DFT results

aminated monoclinic HfO2(001) with 3.8 × 10¹⁴ cm⁻² bridging NH2 and 3.8 × 10¹⁴ cm⁻² bridging OH, C atom (in C5HF6O2; bonded to O and 2 C; one of 2 alike) of reacted hexafluoroacetylacetone (enol) (split into C5HF6O2 (on Hf) and H (on O)), surface coverage 0.95 nm⁻² by r²SCAN on r²SCAN+rVV10 geometries (remark: the surface is metastable, as it has a lower form; other products may be lower) => Bader charge of C (ground state) 0.91 e, range of the initial-state C 1s shifts over the like atoms (highest less lowest) 0.11 eV